Simulation summary

At the transition-state theory on optB88-vdW//r2SCAN+rVV10 level, the reaction MoCl5 → MoCl4* + Cl* at a full inhibitor layer of CF3COOH (bound by CF3COOH → C2O2F3* + ½ H2; 5.6 per nm²) on bare TiN(100) (1.78 nm² cell, gas at 10 Pa) (remark: not checked against measurements; from a constrained structure, not a true saddle; with estimated vibrations) shows an Arrhenius activation energy referenced to the adsorbed state at 400 °C of 2.76 eV, a log10 of the rate constant from the adsorbed state in s⁻¹ at 400 °C of -9.9 and a log10 of the reactive sticking coefficient at 400 °C of -24.3.
According to transition-state theory on HSE06-D3(BJ)//r2SCAN+rVV10, the reaction N-H* + MoO2Cl2 → N-MoO2Cl* + HCl at a full inhibitor layer of 1,2,4-triazole (bound by triazole + NH2* → C2H2N3* + NH3; 3.4 per nm²), less one molecule per cell, on a-Si3N4 surface bearing 4.3 NH2 groups and 4.3 NH groups per nm² (1.16 nm² slab cell, gas phase at 10 Pa) (remark: not checked against measurements; its edge-sharing tetrahedra may be unusually reactive; one patch of a glass that a learned potential made; the slab has a lower form; with estimated vibrations) has an Arrhenius activation energy referenced to the adsorbed state at 400 °C of 1.49 eV, a log10 of the rate constant from the adsorbed state in s⁻¹ at 400 °C of 2.0, a log10(k_−1/s⁻¹) for the reverse step at 400 °C of 11.5 and a log10 of the reactive sticking coefficient at 400 °C of -5.2.
According to transition-state theory on optB88-vdW//r2SCAN+rVV10, the reaction CCTBA → C12H9Co2O6* + H* (by C-H scission; CCTBA = dicobalt hexacarbonyl tert-butylacetylene) on bare Ru(0001) surface (1.01 nm² slab cell, gas phase at 10 Pa) (remark: r2SCAN+rVV10 missed its lab check on sticking probabilities; the adsorbed molecule has a nearly broken bond) has an Arrhenius activation energy referenced to the adsorbed state at 250 °C of 0.18 eV and a log10 of the rate constant from the adsorbed state in s⁻¹ at 250 °C of 11.9.
At the transition-state theory on HSE06-D3(BJ)//r2SCAN+rVV10 level, the reaction OH* + benzotriazole → C6H4N3* + H2O on methylated amorphous SiO2 (a model of SiOCH), with 2.8 Si-CH3 and 1.4 OH per nm² (1.45 nm² cell, gas at 10 Pa) (remark: r2SCAN+rVV10 missed its lab check on sticking probabilities; one patch of a glass that a learned potential made; the slab may have a lower form) shows an Arrhenius activation energy referenced to the adsorbed state at 250 °C of 1.45 eV, a log10 of the rate constant from the adsorbed state in s⁻¹ at 250 °C of -2.4, a log10(k_−1/s⁻¹) for the reverse step at 250 °C of 6.4 and a log10 of the reactive sticking coefficient at 250 °C of -11.1.